r2SCAN+rVV10 gives the (001) surface of NiGeSb (Pbca) (no spin) a vacuum work function of 4.83 eV. r2SCAN+rVV10 predicts that a (1 1 0) slab of perovskite-type EuRh3B has a γ_surf of 2.21 J m⁻². r²SCAN predicts that Cu10Sn3 (P63/m) has a bulk modulus B of 129 GPa. r²SCAN predicts that Cd2Sn2AsP3 (C2) has a magnetic moment of 0.00 μB/atom.